{"compound": "thermal atomic layer deposition of Ir on Ir(100) using Ir(CH₂CHCH₂)(CO)₃, O₃ and H₂, pulsed in that order", "system": "doses: 10 Pa for 2 s then 100 Pa for 10 s then 100 Pa for 10 s, with 5 s purges", "method": "a mean-field microkinetic model on optB88-vdW//rev-vdW-DF2 (worse than guessing on published processes)", "remark": "this model missed its lab check; the precursor already loosens a ligand as it lands; the model has no sink for the precursor's carbon, so any that stays limits growth; self-limited growth", "net areal density of Ir atoms added per cycle at 200 °C [atoms/nm²]": 4.9}
{"compound": "thermal ALD of IrSi on Si-terminated IrSi(011) (b < a < c setting) using sequential IrF₆, SiCl₄ and H₂ pulses", "system": "doses: 10 Pa for 2 s then 100 Pa for 10 s then 100 Pa for 10 s, with 5 s purges", "method": "a mean-field microkinetic model on optB88-vdW//rev-vdW-DF2 (worse than guessing on published processes)", "remark": "this model missed its lab check; saturation is unsure, as dense layers rebuild the surface; no growth of IrSi; that may be false, as this functional puts deposition too far uphill", "net areal density of Ir atoms added per cycle at 200 °C [atoms/nm²]": 0.066}